We ran r2SCAN+rVV10 on IrSbS (space group Pca21) and found that its calculated min. direct gap is 1.80 eV.